Relaxed structures from a DFT study of interstitial O near the interface of amorphous HfO2 on amorphous In2O3

They can include metastable forms and reference structures, such as a clean host or a free molecule. Learned potentials proposed many of the starting structures, and made any amorphous part.

A periodic cell (Hf40In52O159, charge +2), relaxed in r2SCAN:
251
Lattice="11 0 0 0 11 0 0 0 26.2338" pbc="T T T"
O 10.886 9.487 0.007
O 9.53 7.141 0.25
Hf 7.723 8.152 0.188
O 5.856 9.47 0.242
Hf 5.617 5.459 0.326
O 0.002 4.582 0.431
In 1.851 5.675 0.493
O 3.93 6.438 0.535
In 9.826 0.227 0.614
O 1.071 0.811 0.577
O 7.729 0.894 0.739
O 2.721 3.671 0.996
O 2.782 9.611 1.14
In 5.736 0.338 1.379
In 0.768 2.888 1.391
In 4.374 8.284 1.409
O 3.781 1.253 1.584
O 8.677 9.352 1.64
O 6.533 7.199 1.655
O 9.91 1.984 1.877
In 10.715 8.315 1.878
In 7.924 2.85 2.039
O 5.589 4.586 2.106
O 1.473 7.154 2.072
In 2.132 0.126 2.447
O 6.101 1.997 2.649
In 4.192 3.045 2.689
O 1 4.752 2.929
O 8.211 4.666 3.143
O 0.218 10.144 3.066
O 5.619 10.115 3.183
O 1.374 1.942 3.28
In 7.484 9.127 3.287
O 4.286 7.434 3.386
In 6.421 5.945 3.466
In 10.131 5.327 3.611
O 9.972 7.435 3.697
In 2.392 6.398 3.784
In 10.293 1.394 3.89
O 8.261 1.941 4.076
O 3.501 4.479 4.171
In 6.35 0.894 4.546
O 7.105 7.573 4.516
O 2.701 10.507 4.471
O 4.342 1.963 4.629
In 1.577 3.573 4.665
O 10.429 3.397 4.766
In 4.266 8.994 4.836
O 7.912 10.369 4.9
In 0.818 9.554 5.038
O 2.259 7.999 5.262
In 8.261 3.597 5.418
O 6.392 4.987 5.416
O 1.295 5.549 5.588
In 8.918 7.509 5.608
O 10.721 0.429 5.662
O 9.242 5.484 5.697
In 4.803 3.656 5.807
In 3.217 0.82 6.086
O 5.131 10.633 6.112
O 6.696 2.363 6.186
O 1.852 2.527 6.436
O 10.371 8.828 6.457
O 4.627 7.84 6.634
In 9.005 10.511 6.621
In 10.772 4.893 7.004
In 2.635 6.68 6.981
O 4.164 5.118 7.247
In 6.021 6.257 7.164
O 7.601 7.815 7.204
In 0.318 1.548 7.482
O 4.22 2.251 7.455
O 9.677 3.072 7.46
O 1.87 10.83 7.503
In 6.024 1.286 7.817
In 5.779 9.231 7.846
O 7.423 10.697 8.033
O 1.544 4.954 8.175
O 10.132 0.054 8.361
O 10.071 6.288 8.444
In 2.98 3.557 8.489
O 1.653 7.621 8.544
In 0.354 9.221 8.538
O 7.267 5.043 8.589
O 4.703 10.818 8.907
In 8.251 7.09 9.114
O 5.955 7.524 9.101
O 1.52 2.098 9.317
In 8.699 3.436 9.342
In 2.674 0.26 9.457
O 6.581 2.232 9.605
O 9.555 8.807 9.677
In 0.764 6.011 9.78
In 8.637 10.748 9.953
O 10.431 4.321 10.109
In 5.987 4.367 10.147
O 3.989 4.085 10.208
O 1.353 9.951 10.334
O 9.303 1.73 10.613
In 5.566 0.601 10.748
O 6.709 9.856 10.739
In 0.437 2.791 11.028
O 7.758 4.109 11.242
O 7.993 7.199 11.212
O 3.564 7.409 11.237
In 5.7 7.905 11.151
O 3.593 0.906 11.252
O 0.497 7.24 11.436
O 1.643 4.789 11.557
O 5.747 5.815 11.716
In 9.708 8.325 11.802
In 2.043 8.696 11.823
In 3.669 5.398 11.958
O 8.957 10.299 12.083
In 8.039 2.376 12.334
O 6.5 1.031 12.518
In 7.721 5.769 12.726
O 1.067 1.818 12.793
O 10.007 3.474 12.752
In 3.195 2.082 12.89
In 0.45 5.797 13.026
O 4.377 3.7 13.127
O 9.651 4.745 13.127
O 5.838 8.576 13.164
O 0.353 9.2 13.277
In 7.127 10.17 13.27
O 9.564 7.117 13.526
O 3.177 9.084 13.528
In 10.238 10.874 13.622
O 9.249 1.643 13.997
O 7.123 3.401 14.086
O 4.024 6.097 14.196
O 1.341 4.22 14.324
O 3.652 1.002 14.581
O 6.831 5.947 14.593
Hf 0.168 2.673 14.66
Hf 4.517 8.118 14.738
O 8.822 9.49 14.701
In 2.223 10.44 14.745
Hf 5.386 4.329 14.799
O 0.927 6.697 14.816
O 6.891 0.39 15.161
O 0.513 0.596 15.157
Hf 10.436 8.063 15.203
Hf 7.918 2.268 15.616
O 9.656 3.649 15.639
Hf 2.466 5.559 15.591
O 6.228 8.455 15.777
O 1.186 8.962 15.791
O 3.553 3.862 15.908
O 3.857 9.791 16.074
Hf 4.906 0.648 16.198
O 5.886 2.662 16.256
O 9.278 6.583 16.291
Hf 7.169 6.859 16.433
O 3.366 7.252 16.362
Hf 8.067 10.156 16.544
O 9.144 0.897 16.574
O 0.895 2.485 16.605
O 5.678 5.409 16.69
O 10.067 9.471 16.945
Hf 9.399 4.762 17.292
Hf 0.091 0.783 17.431
O 1.755 5.101 17.405
Hf 2.309 8.59 17.429
O 8.025 3.272 17.477
O 6.225 10.744 17.486
O 3.654 1.213 17.628
Hf 2.572 3.152 17.674
O 7.852 8.409 17.74
O 1.524 10.454 17.939
Hf 6.229 4.041 17.997
O 0.681 7.539 18.13
O 7.653 5.657 18.225
O 4.393 3.494 18.556
O 10.612 4.485 18.787
Hf 9.947 8.648 18.836
O 8.464 10.431 18.812
O 10.081 1.59 19.042
O 1.496 1.721 18.954
Hf 6.563 9.708 19.144
O 3.213 9.092 19.219
Hf 2.938 0.203 19.403
Hf 1.213 5.866 19.381
O 5.85 7.867 19.371
O 3.151 6.311 19.574
O 2.131 3.93 19.657
O 9.066 7.213 19.895
O 4.978 10.774 19.919
Hf 0.237 2.965 20.146
O 6.143 4.498 20.076
Hf 7.157 6.425 20.209
O 10.493 9.935 20.26
Hf 8.938 0.63 20.438
Hf 4.096 3.707 20.534
Hf 4.043 7.696 20.523
O 7.208 1.824 20.603
O 0.507 7.458 20.645
O 3.668 1.743 20.792
O 7.195 10.262 21.065
O 0.288 4.941 21.192
O 1.93 10.782 21.212
O 9.583 2.514 21.348
O 8.438 5.156 21.286
O 5.496 6.668 21.506
Hf 5.634 0.81 21.554
Hf 0.855 9.129 21.738
Hf 7.462 3.513 21.836
Hf 9.904 6.553 21.84
O 1.091 2.496 22.002
O 3.2 4.751 21.996
O 7.814 7.612 21.987
O 2.792 8.091 22.043
O 5.378 2.883 22.154
O 9.33 0.146 22.38
O 10.025 8.546 22.642
O 4.259 10.944 22.731
Hf 2.47 1.081 22.833
Hf 8.061 9.575 22.882
Hf 1.322 4.461 23.027
O 6.475 4.798 23.208
O 0.664 6.48 23.217
Hf 10.236 1.808 23.294
Hf 6.503 6.816 23.373
O 6.79 0.343 23.515
O 8.217 2.797 23.521
Hf 4.456 4.408 23.618
O 6.18 8.846 23.638
O 0.811 0.614 23.822
O 3.003 2.833 23.822
O 1.175 9.054 23.82
O 9.22 6.296 23.889
O 10.763 3.678 24.024
O 4.573 6.447 23.956
Hf 2.648 7.328 23.995
O 2.505 5.241 24.527
Hf 5.041 10.314 24.526
Hf 10.491 7.883 24.677
O 8.605 9.032 24.798
O 3.14 0.423 24.875
O 3.549 8.914 24.916
O 9.362 1.142 25.027
Hf 7.436 1.791 25.101
In 9.409 4.78 25.346
O 6.904 6.563 25.416
O 4.992 3.878 25.508
O 5.491 1.133 25.581
O 1.308 7.398 25.611
Hf 1.804 10.067 25.573
In 3.556 2.237 25.871
O 7.83 3.636 26.205

A periodic cell (Hf40In52O159, net moment 2 μB), relaxed in r2SCAN:
251
Lattice="11 0 0 0 11 0 0 0 26.2338" pbc="T T T"
O 10.885 9.495 0.013
Hf 7.722 8.143 0.218
Hf 5.593 5.478 0.334
O 9.529 7.153 0.266
O 5.839 9.467 0.261
O 10.998 4.579 0.401
O 3.904 6.449 0.528
In 9.842 0.24 0.627
O 1.072 0.838 0.565
In 1.813 5.704 0.572
O 7.737 0.874 0.742
O 2.729 3.684 0.991
O 2.796 9.68 1.11
In 5.739 0.341 1.395
In 0.77 2.919 1.414
In 4.319 8.293 1.411
O 3.791 1.274 1.594
O 6.523 7.181 1.653
O 8.667 9.34 1.677
O 9.912 1.991 1.884
In 10.724 8.328 1.903
In 7.935 2.867 2.043
O 5.594 4.607 2.114
O 1.517 7.256 2.077
In 2.13 0.154 2.446
O 6.106 2.018 2.641
In 4.196 3.071 2.699
O 1.023 4.761 2.887
O 8.266 4.717 3.045
O 0.204 10.191 3.065
O 5.641 10.16 3.234
O 1.383 1.956 3.285
O 4.264 7.504 3.388
In 7.506 9.16 3.356
In 6.514 5.939 3.463
In 10.166 5.345 3.623
In 2.371 6.441 3.784
O 10.035 7.467 3.759
In 10.298 1.42 3.907
O 8.255 1.977 4.083
O 3.51 4.514 4.174
O 7.179 7.565 4.539
O 2.685 10.557 4.494
In 6.341 0.942 4.568
O 4.345 2 4.649
O 10.439 3.413 4.742
In 1.582 3.607 4.655
In 4.245 9.051 4.845
In 0.797 9.579 5.032
O 7.889 10.422 4.955
O 2.25 8.043 5.276
O 6.428 4.999 5.417
In 8.301 3.571 5.487
O 1.279 5.584 5.557
O 10.715 0.459 5.686
O 9.245 5.471 5.675
In 8.978 7.498 5.705
In 4.805 3.713 5.818
In 3.194 0.87 6.126
O 6.69 2.377 6.22
O 5.098 10.696 6.177
O 1.821 2.562 6.443
O 10.379 8.897 6.478
O 4.639 7.912 6.618
In 8.993 10.545 6.668
In 10.774 4.907 7.018
In 2.641 6.728 6.984
In 6.042 6.34 7.149
O 4.202 5.194 7.241
O 7.618 7.845 7.26
O 9.605 3.061 7.373
In 0.322 1.566 7.52
O 4.201 2.332 7.463
O 1.877 10.889 7.589
In 5.978 1.329 7.855
In 5.727 9.303 7.899
O 1.594 5.035 8.124
O 7.397 10.747 8.081
O 10.145 6.486 8.248
O 10.112 0.093 8.405
In 2.954 3.595 8.538
O 7.305 5.123 8.597
O 1.738 7.714 8.569
In 0.372 9.256 8.573
O 4.693 10.942 9.013
O 5.884 7.601 9.111
In 8.331 7.075 9.169
In 8.628 3.396 9.271
O 1.494 2.145 9.356
In 2.658 0.333 9.589
O 6.594 2.395 9.577
O 10.528 4.183 9.716
In 0.737 6.096 9.698
O 9.566 8.834 9.697
In 8.601 10.774 9.993
In 6 4.508 10.145
O 4.015 4.178 10.19
O 1.342 9.985 10.423
O 9.29 1.803 10.621
O 6.638 10.04 10.839
In 5.555 0.847 10.869
O 9.566 5.668 10.889
In 0.347 2.823 11.095
O 7.79 7.479 11.242
In 5.628 8.025 11.156
O 3.575 1.139 11.339
O 7.823 4.275 11.279
O 3.541 7.429 11.264
O 0.492 7.217 11.429
O 1.594 4.755 11.465
O 5.706 5.885 11.715
In 9.682 8.284 11.809
In 1.997 8.646 11.876
In 3.612 5.412 11.958
O 9.02 10.303 12.052
In 8.275 2.602 12.436
O 6.714 1.222 12.504
In 7.632 5.945 12.717
O 0.944 1.557 12.758
O 10.236 3.645 12.838
In 0.118 5.537 12.865
In 3.02 2.237 13.056
O 4.433 3.709 13.109
O 5.8 8.694 13.19
In 7.167 10.269 13.196
O 0.211 9.057 13.295
O 9.46 6.862 13.435
In 10.42 10.962 13.412
O 3.12 9.101 13.562
O 9.253 1.586 14.027
O 3.957 6.1 14.143
O 7.195 3.511 14.165
O 1.616 3.911 14.187
O 3.644 1.019 14.612
Hf 0.127 2.664 14.598
O 6.691 6.051 14.567
O 0.751 6.42 14.685
Hf 4.518 8.11 14.719
O 8.773 9.37 14.655
Hf 5.386 4.344 14.791
In 2.232 10.443 14.842
O 6.886 0.373 15.139
Hf 10.437 8.032 15.119
O 0.493 0.559 15.164
Hf 2.404 5.519 15.49
Hf 7.928 2.23 15.61
O 9.688 3.669 15.631
O 1.2 8.82 15.717
O 6.184 8.452 15.833
O 3.585 3.885 15.922
O 3.857 9.762 16.092
Hf 4.925 0.639 16.194
O 5.893 2.625 16.255
O 9.225 6.558 16.26
O 3.331 7.186 16.321
Hf 7.145 6.855 16.443
Hf 8.079 10.096 16.476
O 9.129 0.856 16.593
O 0.888 2.473 16.604
O 5.699 5.378 16.699
O 10.044 9.392 16.891
Hf 9.401 4.761 17.277
O 1.717 5.081 17.349
Hf 0.087 0.783 17.401
Hf 2.277 8.532 17.384
O 8.041 3.258 17.461
O 6.25 10.739 17.478
O 3.662 1.193 17.625
Hf 2.567 3.154 17.638
O 7.836 8.39 17.754
O 1.525 10.432 17.86
Hf 6.24 4.008 17.994
O 0.656 7.506 18.132
O 7.65 5.636 18.239
O 4.397 3.469 18.549
O 10.602 4.469 18.789
Hf 9.914 8.636 18.799
O 8.484 10.395 18.816
O 10.077 1.574 19.04
O 1.495 1.689 18.951
Hf 6.575 9.686 19.117
O 3.171 9.059 19.199
Hf 2.924 0.17 19.363
Hf 1.202 5.844 19.363
O 5.839 7.848 19.363
O 2.129 3.913 19.627
O 3.143 6.292 19.558
O 9.065 7.2 19.897
O 4.967 10.731 19.905
Hf 0.239 2.942 20.13
O 6.141 4.473 20.078
Hf 7.151 6.408 20.207
O 10.509 9.904 20.239
Hf 8.946 0.604 20.427
Hf 4.096 3.676 20.52
Hf 4.031 7.683 20.504
O 7.211 1.8 20.592
O 0.519 7.42 20.657
O 3.673 1.712 20.776
O 7.189 10.241 21.057
O 0.289 4.916 21.185
O 1.936 10.758 21.207
O 9.587 2.492 21.344
O 8.434 5.138 21.287
Hf 5.628 0.779 21.529
O 5.488 6.659 21.502
Hf 0.855 9.103 21.724
Hf 7.456 3.491 21.829
Hf 9.907 6.534 21.835
O 1.098 2.473 21.989
O 3.201 4.725 21.978
O 7.809 7.596 21.99
O 2.794 8.069 22.043
O 5.379 2.855 22.145
O 9.336 0.12 22.372
O 10.021 8.526 22.637
O 4.267 10.929 22.729
Hf 2.478 1.065 22.817
Hf 8.055 9.557 22.882
Hf 1.325 4.447 23.018
O 6.468 4.784 23.198
O 0.654 6.457 23.214
Hf 10.239 1.786 23.283
Hf 6.496 6.803 23.375
O 6.796 0.32 23.519
O 8.215 2.774 23.512
Hf 4.447 4.4 23.615
O 6.169 8.833 23.636
O 0.822 0.597 23.82
O 3.005 2.821 23.814
O 1.165 9.037 23.817
O 9.214 6.281 23.894
O 10.761 3.655 24.003
O 4.57 6.439 23.959
Hf 2.635 7.311 24.003
O 2.509 5.229 24.506
Hf 5.04 10.304 24.534
Hf 10.483 7.87 24.683
O 8.591 9.012 24.8
O 3.149 0.429 24.865
O 3.537 8.912 24.912
O 9.371 1.12 25.019
Hf 7.443 1.766 25.101
In 9.408 4.748 25.325
O 6.895 6.561 25.42
O 4.993 3.884 25.508
O 5.496 1.126 25.586
O 1.292 7.376 25.607
Hf 1.793 10.087 25.556
In 3.554 2.241 25.876
O 7.843 3.601 26.188

A periodic cell (Hf40In52O159, charge -1, net moment 1 μB), relaxed in r2SCAN:
251
Lattice="11 0 0 0 11 0 0 0 26.2338" pbc="T T T"
O 10.906 9.504 0.019
Hf 7.721 8.181 0.22
O 5.868 9.516 0.218
Hf 5.472 5.579 0.275
O 9.532 7.182 0.28
O 10.99 4.592 0.378
In 9.847 0.244 0.637
O 1.077 0.858 0.552
O 3.821 6.57 0.59
O 7.745 0.875 0.737
In 1.761 5.755 0.721
O 2.72 3.723 0.976
O 2.831 9.719 1.113
In 5.736 0.394 1.362
In 0.763 2.925 1.374
In 4.377 8.381 1.547
O 3.787 1.322 1.573
O 6.438 7.31 1.667
O 8.677 9.361 1.676
O 9.901 2.013 1.872
In 10.71 8.376 1.937
In 7.935 2.931 2.017
O 5.571 4.69 2.046
O 1.52 7.354 2.163
In 2.138 0.186 2.448
O 6.103 2.079 2.606
In 4.19 3.151 2.649
O 1.015 4.816 2.829
O 8.271 4.837 2.873
O 0.207 10.229 3.065
O 5.601 10.173 3.134
O 1.365 1.993 3.257
In 7.463 9.207 3.331
In 6.522 5.982 3.423
O 4.269 7.584 3.522
In 10.145 5.357 3.588
O 10.051 7.474 3.767
In 10.272 1.492 3.903
In 2.377 6.535 3.861
O 8.242 2.117 4.074
O 3.5 4.609 4.128
In 6.301 1.016 4.523
O 7.2 7.602 4.512
O 2.675 10.589 4.484
O 4.275 2.107 4.577
In 1.607 3.654 4.599
O 10.469 3.475 4.739
O 7.905 10.541 4.841
In 4.259 9.113 5.005
In 0.807 9.645 5.052
O 6.402 5.052 5.37
O 2.267 8.111 5.397
O 1.286 5.623 5.542
In 8.264 3.6 5.575
O 9.215 5.473 5.636
O 10.695 0.505 5.658
In 8.992 7.503 5.681
In 4.774 3.777 5.785
O 5.091 10.857 6.049
In 3.171 0.945 6.084
O 6.624 2.431 6.179
O 1.778 2.614 6.411
O 10.355 8.933 6.443
In 8.972 10.579 6.596
O 4.68 8.058 6.834
In 10.794 4.854 6.944
In 6.016 6.362 7.127
In 2.599 6.767 7.065
O 4.167 5.27 7.191
O 7.592 7.875 7.207
O 4.175 2.398 7.419
O 9.598 3.048 7.362
In 0.313 1.575 7.51
O 1.851 10.912 7.534
In 5.928 1.315 7.782
O 7.408 10.79 7.973
O 1.576 5.056 8.127
O 10.143 6.471 8.106
In 5.872 9.257 8.232
O 10.108 0.082 8.362
In 2.932 3.613 8.541
O 7.297 4.988 8.463
O 1.673 7.725 8.645
In 0.313 9.259 8.565
O 4.615 10.94 8.914
In 8.333 7.012 9.012
O 6.068 7.37 9.224
O 1.502 2.142 9.335
In 8.659 3.391 9.312
O 6.575 2.264 9.547
In 2.621 0.318 9.557
In 0.576 6.059 9.679
O 9.497 8.815 9.659
O 10.474 4.249 9.797
In 8.609 10.761 9.95
O 4.056 4.192 10.143
In 6.047 4.464 10.1
O 6.578 9.85 10.363
O 1.3 9.99 10.431
O 9.341 1.734 10.596
In 5.571 0.693 10.799
O 8.795 6.459 10.922
In 0.333 2.862 11.058
In 5.646 7.953 11.239
O 3.606 1.061 11.308
O 7.746 4.058 11.263
O 3.58 7.396 11.277
O 0.511 7.121 11.44
O 1.676 4.654 11.502
O 5.789 5.845 11.72
In 9.64 8.188 11.789
In 1.974 8.582 11.818
In 3.67 5.368 11.924
O 9.046 10.259 12.013
O 6.793 0.892 12.404
In 8.227 2.426 12.39
O 7.462 8.027 12.4
O 0.975 1.576 12.71
In 7.762 5.813 12.665
O 10.219 3.646 12.822
In 0.265 5.46 12.914
In 3.051 2.173 13.001
O 4.416 3.68 13.101
O 5.444 9.025 13.161
In 10.535 10.987 13.229
O 0.177 9.021 13.259
In 7.294 10.051 13.34
O 9.619 6.733 13.491
O 2.977 9.022 13.582
O 9.28 1.527 13.995
O 7.124 3.32 14.08
O 1.586 3.915 14.235
O 4.058 6.068 14.195
O 3.649 0.983 14.602
Hf 0.11 2.637 14.595
O 6.915 5.839 14.582
O 0.913 6.442 14.669
Hf 5.429 4.296 14.766
Hf 4.413 8.106 14.768
O 8.8 9.249 14.818
In 2.209 10.43 14.87
Hf 10.481 7.928 15.028
O 0.48 0.536 15.106
O 6.939 0.343 15.17
Hf 2.47 5.465 15.519
Hf 7.94 2.218 15.591
O 9.668 3.658 15.611
O 6.157 8.325 15.712
O 1.153 8.814 15.762
O 3.612 3.814 15.923
O 3.847 9.739 16.093
Hf 4.946 0.623 16.176
O 5.911 2.601 16.261
O 9.326 6.549 16.299
Hf 7.204 6.821 16.376
O 3.309 7.176 16.356
O 9.145 0.921 16.613
O 0.886 2.424 16.597
Hf 8.152 10.142 16.555
O 5.706 5.381 16.666
O 10.15 9.66 17.104
Hf 9.416 4.736 17.28
Hf 0.082 0.703 17.411
O 1.744 5.046 17.364
Hf 2.252 8.514 17.415
O 8.033 3.26 17.454
O 6.226 10.649 17.452
O 3.705 1.179 17.626
Hf 2.569 3.095 17.63
O 7.889 8.384 17.709
O 1.631 10.436 17.842
Hf 6.235 4.018 17.973
O 7.66 5.638 18.219
O 0.65 7.486 18.169
O 4.399 3.469 18.545
O 10.613 4.434 18.794
Hf 9.941 8.624 18.836
O 8.418 10.406 18.86
O 1.514 1.65 18.959
O 10.101 1.521 19.056
Hf 6.551 9.66 19.128
O 3.184 9.016 19.237
Hf 2.948 0.143 19.368
Hf 1.212 5.807 19.379
O 5.848 7.813 19.386
O 2.132 3.876 19.631
O 3.154 6.249 19.588
O 9.068 7.169 19.908
O 4.979 10.736 19.898
Hf 0.256 2.906 20.127
O 6.153 4.466 20.07
Hf 7.162 6.386 20.21
O 10.509 9.884 20.266
Hf 8.936 0.598 20.441
Hf 4.101 3.661 20.514
Hf 4.037 7.636 20.545
O 7.214 1.789 20.596
O 0.53 7.406 20.681
O 3.677 1.699 20.79
O 7.165 10.222 21.081
O 0.305 4.905 21.185
O 1.952 10.725 21.213
O 9.595 2.482 21.339
O 8.441 5.125 21.306
Hf 5.637 0.766 21.542
O 5.505 6.633 21.551
Hf 7.465 3.475 21.831
Hf 9.908 6.528 21.848
Hf 0.873 9.08 21.757
O 1.104 2.453 21.991
O 3.218 4.719 21.97
O 7.823 7.592 21.988
O 5.39 2.848 22.145
O 2.804 8.015 22.088
O 9.334 0.111 22.377
O 10.031 8.519 22.655
O 4.273 10.904 22.722
Hf 2.496 1.051 22.813
Hf 8.054 9.548 22.884
Hf 1.333 4.442 23.021
O 6.494 4.758 23.22
Hf 10.255 1.768 23.279
O 0.615 6.429 23.253
Hf 6.57 6.772 23.408
O 6.799 0.299 23.514
O 8.233 2.74 23.495
Hf 4.46 4.397 23.608
O 6.185 8.802 23.651
O 0.837 0.566 23.805
O 3.012 2.816 23.804
O 1.176 9.004 23.848
O 9.151 6.288 23.896
O 10.764 3.641 23.995
O 4.64 6.413 24.084
Hf 2.654 7.292 24.067
O 2.54 5.223 24.469
Hf 5.057 10.291 24.542
Hf 10.485 7.865 24.709
O 8.6 9.024 24.807
O 3.162 0.434 24.858
O 3.544 8.92 24.912
O 9.395 1.097 25.013
Hf 7.465 1.752 25.097
In 9.404 4.744 25.307
O 4.97 3.911 25.517
O 6.926 6.558 25.47
O 5.501 1.156 25.556
O 1.284 7.341 25.639
Hf 1.813 10.096 25.564
In 3.551 2.26 25.863
O 7.885 3.554 26.144

A periodic cell (Hf40In52O159, net moment 2 μB), relaxed in r2SCAN:
251
Lattice="11 0 0 0 11 0 0 0 26.2338" pbc="T T T"
O 10.912 9.518 0.022
Hf 5.448 5.622 0.245
Hf 7.718 8.197 0.226
O 5.878 9.537 0.215
O 9.533 7.204 0.291
O 10.966 4.598 0.398
O 1.073 0.877 0.55
O 3.789 6.604 0.571
In 9.84 0.251 0.65
O 7.747 0.886 0.739
In 1.742 5.757 0.755
O 2.706 3.739 0.977
O 2.827 9.749 1.121
In 5.732 0.415 1.355
In 0.753 2.925 1.362
In 4.361 8.401 1.544
O 3.785 1.347 1.571
O 6.406 7.334 1.65
O 8.675 9.375 1.681
O 9.893 2.024 1.886
In 10.71 8.393 1.936
In 7.929 2.948 2.008
O 5.545 4.72 2.021
O 1.525 7.383 2.165
In 2.136 0.212 2.457
O 6.101 2.099 2.608
In 4.191 3.176 2.642
O 1.005 4.845 2.845
O 8.241 4.855 2.873
O 5.572 10.199 3.133
O 0.2 10.251 3.06
O 1.349 2.016 3.26
In 7.435 9.243 3.317
In 6.479 6.007 3.408
O 4.267 7.596 3.524
In 10.118 5.367 3.565
O 10.076 7.484 3.772
In 10.261 1.529 3.918
In 2.369 6.559 3.864
O 8.236 2.157 4.091
O 3.498 4.63 4.126
In 6.288 1.045 4.526
O 7.196 7.621 4.477
O 2.659 10.614 4.492
O 4.265 2.126 4.58
In 1.613 3.67 4.597
O 10.472 3.513 4.781
O 7.887 10.57 4.831
In 4.243 9.137 4.996
In 0.788 9.657 5.037
O 6.372 5.082 5.371
O 2.255 8.137 5.396
In 8.23 3.64 5.58
O 9.184 5.5 5.621
O 1.32 5.641 5.563
In 8.978 7.532 5.644
O 10.673 0.527 5.668
In 4.751 3.798 5.792
In 3.155 0.966 6.089
O 5.079 10.874 6.059
O 6.607 2.461 6.19
O 1.764 2.634 6.419
O 10.343 8.952 6.441
In 8.95 10.592 6.588
O 4.663 8.075 6.824
In 10.786 4.879 6.887
In 5.992 6.382 7.117
In 2.584 6.783 7.06
O 4.137 5.284 7.212
O 7.583 7.9 7.171
O 4.155 2.418 7.429
O 9.614 3.094 7.427
In 0.285 1.593 7.514
O 1.829 10.957 7.551
In 5.907 1.333 7.784
O 7.396 10.819 7.967
O 10.139 6.475 8.084
O 1.504 5.035 8.162
In 5.86 9.29 8.194
O 10.082 0.077 8.373
In 2.903 3.63 8.542
O 7.277 4.992 8.48
O 1.659 7.742 8.635
In 0.293 9.277 8.551
O 4.588 10.961 8.914
In 8.328 7.017 8.963
O 6.09 7.387 9.178
In 8.607 3.394 9.332
O 1.421 2.196 9.363
In 2.589 0.366 9.558
O 6.558 2.276 9.553
In 0.567 6.117 9.671
O 9.475 8.774 9.682
O 10.306 4.422 10.021
In 8.603 10.758 9.961
In 6.007 4.443 10.107
O 4.014 4.188 10.159
O 6.564 9.857 10.328
O 1.278 10.007 10.395
O 9.339 1.775 10.599
In 5.547 0.687 10.796
O 8.889 6.334 10.861
In 0.297 2.881 11.113
O 3.547 7.4 11.223
In 5.621 7.956 11.167
O 3.584 1.086 11.3
O 7.678 4.044 11.328
O 1.641 4.657 11.536
O 0.503 7.133 11.456
O 5.766 5.877 11.669
In 9.642 8.19 11.825
In 1.962 8.608 11.766
In 3.646 5.383 11.933
O 9.072 10.264 11.995
O 7.468 8.024 12.321
O 6.806 0.848 12.376
In 8.219 2.404 12.426
In 7.72 5.838 12.65
O 0.96 1.561 12.762
O 10.206 3.65 12.88
In 3.037 2.193 12.998
In 0.24 5.489 12.954
O 5.301 9.068 13.035
O 4.438 3.674 13.088
O 0.241 9.006 13.289
In 7.271 9.997 13.302
In 10.472 10.914 13.364
O 9.579 6.754 13.484
O 3.044 9.126 13.483
O 9.293 1.507 14.033
O 3.943 6.097 14.113
O 7.119 3.148 14.15
O 1.598 3.919 14.234
O 6.838 5.694 14.523
O 3.698 0.998 14.591
Hf 0.121 2.637 14.591
Hf 4.373 8.072 14.714
O 8.874 9.337 14.693
Hf 5.453 4.159 14.78
O 0.84 6.405 14.788
In 2.248 10.478 14.827
Hf 10.487 7.963 15.144
O 6.956 0.25 15.16
O 0.512 0.548 15.181
O 6.219 8.227 15.339
Hf 2.477 5.439 15.514
Hf 7.979 2.104 15.658
O 9.659 3.571 15.664
O 1.241 8.863 15.738
O 3.623 3.776 15.916
O 3.876 9.708 16.086
Hf 4.976 0.601 16.194
O 9.204 6.452 16.243
O 5.922 2.528 16.302
Hf 7.145 6.747 16.321
O 3.371 7.144 16.347
Hf 8.154 10.002 16.527
O 0.927 2.48 16.61
O 9.218 0.743 16.651
O 5.71 5.292 16.665
O 9.978 9.043 16.969
Hf 9.388 4.705 17.298
Hf 0.156 0.814 17.43
O 1.842 5.029 17.395
Hf 2.35 8.533 17.387
O 8.052 3.178 17.509
O 6.31 10.765 17.496
O 3.642 1.087 17.604
O 7.426 8.354 17.57
Hf 2.624 3.091 17.65
Hf 6.268 3.964 18.009
O 1.417 10.332 18.005
O 0.811 7.426 18.124
O 7.652 5.596 18.235
O 4.448 3.366 18.568
O 10.655 4.452 18.769
O 8.575 10.198 18.835
O 10.1 1.555 19.041
O 1.531 1.658 18.963
Hf 10.206 8.604 18.965
Hf 6.599 9.638 19.103
O 3.229 9.014 19.222
Hf 2.959 0.126 19.41
Hf 1.293 5.79 19.352
O 5.843 7.842 19.506
O 2.174 3.865 19.642
O 3.225 6.226 19.634
O 9.065 7.253 19.833
O 5.001 10.725 19.899
Hf 0.266 2.928 20.134
O 6.159 4.47 20.083
Hf 7.168 6.397 20.211
Hf 8.979 0.552 20.423
O 10.584 9.976 20.372
Hf 4.134 3.656 20.532
O 7.25 1.785 20.578
O 0.499 7.501 20.599
Hf 4.062 7.638 20.598
O 3.689 1.686 20.801
O 7.227 10.232 21.04
O 0.337 4.942 21.16
O 2.009 10.711 21.246
O 9.621 2.477 21.332
O 8.478 5.139 21.272
Hf 5.671 0.76 21.526
O 5.511 6.597 21.597
Hf 7.502 3.473 21.814
Hf 9.921 6.555 21.841
Hf 0.912 9.103 21.825
O 1.127 2.471 21.988
O 3.24 4.713 21.975
O 7.849 7.586 21.971
O 5.423 2.843 22.132
O 2.799 8.009 22.126
O 9.321 0.138 22.385
O 10.041 8.536 22.668
O 4.302 10.918 22.724
Hf 2.534 1.074 22.818
Hf 8.063 9.559 22.883
Hf 1.35 4.464 23.007
O 6.532 4.751 23.22
O 0.62 6.457 23.213
Hf 10.274 1.775 23.277
Hf 6.615 6.764 23.42
O 6.818 0.293 23.503
O 8.257 2.743 23.486
Hf 4.49 4.409 23.606
O 6.194 8.799 23.632
O 0.858 0.559 23.782
O 3.043 2.83 23.806
O 9.154 6.295 23.884
O 1.185 9.004 23.895
O 10.784 3.657 23.986
O 4.684 6.406 24.148
Hf 2.669 7.297 24.119
O 2.554 5.233 24.451
Hf 5.073 10.297 24.539
Hf 10.482 7.877 24.726
O 8.598 9.031 24.808
O 3.177 0.455 24.857
O 3.553 8.938 24.935
O 9.417 1.107 25.018
Hf 7.484 1.757 25.09
In 9.407 4.741 25.292
O 5.517 1.167 25.544
O 4.978 3.923 25.52
O 6.959 6.557 25.48
O 1.259 7.298 25.64
Hf 1.818 10.139 25.573
In 3.568 2.285 25.862
O 7.898 3.549 26.134
